Computed values

PBEsol on HSE06 geometries run on Si, In_Si–Cᵢ center, charge 0, spin 1/2, about Cs symmetry, nucleus: Si with 4 Si at 2.32 to 2.36 Å, 3.36 Å from the atom with the most spin, mean of 2 alike (remark: sensitive to the k-mesh; the isotropic part lacks core polarization) finished: isotropic ²⁹Si hyperfine coupling a = -33.8 MHz, axial ²⁹Si hyperfine coupling b (A∥ = a + 2b) = -1.97 MHz